Q: What does r2SCAN meta-GGA give for a Ga atom (bonded to 4 O and 1 H; to 4 O without the defect; 1.83 Å from the defect) at an O vacancy with one H 3.3 Å away (charge -1; as H on metal; the missing O was bonded to 2 Ga and 1 Zn; the metals nearest to the vacant site are Ga at 1.6 Å, In at 2.0 Å, Ga at 2.2 Å, Zn at 3.3 Å and In at 3.7 Å) in amorphous In-Ga-Zn oxide (In:Ga:Zn = 10:1:1) (remark: such values missed their lab check; a learned potential made the glass; it may ionize in a larger cell; metals trap two of the electrons, and in HSE06 such forms are almost never as stable as charge +1; includes a lasting rearrangement of the glass)?
A: The ⁷¹Ga QCC (C_Q) is -6.1 MHz and the quadrupole asymmetry parameter η is 0.50.

Q: What does r2SCAN meta-GGA give for a Ga atom (bonded to 4 O; 3.91 Å from the defect) at interstitial H (charge -1; as H on metal; nearest metals Zn at 1.6 Å, Ga at 1.8 Å, Zn at 2.4 Å, Ga at 3.0 Å and Zn at 3.1 Å) in amorphous Ga-Zn oxide (Ga:Zn = 1:1) (remark: such values missed their lab check; a learned potential made the glass; usually not the lowest form at this charge)?
A: The ⁷¹Ga QCC (C_Q) is -7.6 MHz and the quadrupole asymmetry parameter η is 0.51.

Q: What does LAK on r2SCAN geometries give for a Ga atom (bonded to 4 O at 1.82 to 1.96 Å) in amorphous In-Ga-O with In:Ga = 1:5 (quenched sample no. 5, free of defects) (remark: such values missed their lab check; a learned potential made the glass)?
A: The ⁷¹Ga QCC (C_Q) is 20.3 MHz.

Task: estimate the LAK on r2SCAN geometries result for a Ga atom (bonded to 4 O; 3.81 Å from the defect) at interstitial H (charge -1; as a hydroxyl; nearest metals Ga at 2.2 Å, Zn at 2.3 Å, In at 2.4 Å, In at 3.0 Å and In at 3.0 Å) in non-crystalline In–Ga–Zn oxide with [In]:[Ga]:[Zn] = 2:1:1 (remark: such values missed their lab check; a learned potential made the glass; it may ionize in a larger cell; metals trap two of the electrons, and in HSE06 such forms are almost never as stable as charge +1).
Answer: ⁷¹Ga QCC (C_Q) -17.1 MHz

Task: estimate the LAK on r2SCAN geometries result for a Ga atom (bonded to 4 O and 1 H; to 4 O without the defect; 1.69 Å from the defect) at interstitial H (charge -1; as H on metal; nearest metals Zn at 1.7 Å, Ga at 1.7 Å, Ga at 2.8 Å, Ga at 3.0 Å and Ga at 3.4 Å) in amorphous Ga-Zn-O with Ga:Zn = 2:1 (remark: such values missed their lab check; a learned potential made the glass; usually not the lowest form at this charge).
Answer: ⁷¹Ga QCC (C_Q) 14.5 MHz

Q: What does r2SCAN with semicore states give for a Ga atom (bonded to 4 O at 1.80 to 1.89 Å) (the 2nd highest in coupling of 3 such) in amorphous Ga-Zn-O with Ga:Zn = 5:1 (quenched sample no. 7, free of defects) (remark: such values missed their lab check; a learned potential made the glass)?
A: The ⁷¹Ga QCC (C_Q) is 23.1 MHz.

Q: What does HSE06 on r2SCAN geometries give for a Ga atom (bonded to 5 O; 3.77 Å from the defect) at an O vacancy (charge 0; the missing O was bonded to 3 Ga; nearest metals Ga at 1.6 Å, Ga at 1.6 Å, Ga at 2.7 Å, Ga at 3.1 Å and Ga at 3.6 Å) in Ga$_{2}$O$_{3}$ with an amorphous structure (remark: such values missed their lab check; a learned potential made the glass; the sign means little, as η is near 1)?
A: The ⁷¹Ga QCC (C_Q) is -9.8 MHz.

Task: estimate the HSE06 on r2SCAN geometries result for a Ga atom (bonded to 6 O; 3.11 Å from the defect) at interstitial H (charge -1; as H on metal; nearest metals Ga at 1.8 Å, In at 1.9 Å, Ga at 2.5 Å, Ga at 2.9 Å and Ga at 3.1 Å) in amorphous In-Ga oxide (In:Ga = 2:1) (remark: such values missed their lab check; a learned potential made the glass; usually not the lowest form at this charge).
Answer: ⁷¹Ga QCC (C_Q) -21.1 MHz

Q: What does LAK on r2SCAN geometries give for a Ga atom (bonded to 4 O at 1.81 to 1.86 Å) in amorphous In-Ga-Zn oxide (In:Ga:Zn = 3:2:1) (defect-free, quenched sample 7) (remark: such values missed their lab check; a learned potential made the glass; the sign means little, as η is near 1)?
A: The ⁷¹Ga QCC (C_Q) is -8.9 MHz.

Task: estimate the r2SCAN meta-GGA result for a Ga atom (bonded to 5 O; 3.06 Å from the defect) at an O vacancy with one H 2.7 Å away (charge -1; as H on metal; the missing O was bonded to 1 In, 1 Ga and 1 Zn; the metals nearest to the vacant site are In at 1.3 Å, Ga at 1.6 Å, Zn at 2.7 Å, In at 3.1 Å and Ga at 3.4 Å) in melt-quenched amorphous InGaZnO$_{4}$ (quench rate 270 K/ps) (remark: such values missed their lab check; a learned potential made the glass; metals trap two of the electrons, and in HSE06 such forms are almost never as stable as charge +1).
Answer: ⁷¹Ga QCC (C_Q) -14.2 MHz and quadrupole asymmetry parameter η 0.57

Task: estimate the r2SCAN with semicore states result for a Ga atom (bonded to 4 O at 1.84 to 1.90 Å) (the lower in coupling of 2 such) in non-crystalline In–Ga–Zn oxide with [In]:[Ga]:[Zn] = 2:3:1 (quenched sample no. 6, free of defects) (remark: such values missed their lab check; a learned potential made the glass).
Answer: ⁷¹Ga QCC (C_Q) 9.4 MHz

Q: What does r2SCAN meta-GGA give for a Ga atom (bonded to 4 O; 2.74 Å from the defect) at interstitial H (charge -1; as a hydroxyl; nearest metals Zn at 2.3 Å, Zn at 2.5 Å, Ga at 2.6 Å, Ga at 2.6 Å and Zn at 2.7 Å) in amorphous In-Ga-Zn oxide (In:Ga:Zn = 1:3:6) (remark: such values missed their lab check; a learned potential made the glass; it may ionize in a larger cell; metals trap two of the electrons, and in HSE06 such forms are almost never as stable as charge +1; the sign means little, as η is near 1)?
A: The ⁷¹Ga QCC (C_Q) is -8.8 MHz and the quadrupole asymmetry parameter η is 0.95.